| Formula | Case | Functional | Remark | Activation energy from the adsorbed state [eV] | Transition state energy with respect to the isolated reactants [eV] | Reverse barrier height with respect to the products in their adsorbed state [eV] | Overall barrier height, largest energy difference between any state and a later, higher one, counting desorption [eV] |
|---|---|---|---|---|---|---|---|
| AlN(0001) surface with spectator H adatoms away from the reaction site | reaction Ga(CH3)3(g) + NH2* → NH(Ga(CH3)2)* + CH4(g) (exchange with a surface group; the two bonds swap partners) at a surface Al atom, H on three top atoms in four, a neighbouring Al bears H, 1.00 nm² cell | r2SCAN+rVV10 | not checked against measurements; a lower path may exist; the surface rearranged as it relaxed | 1.41 | 0.87 | 2.75 | 1.41 |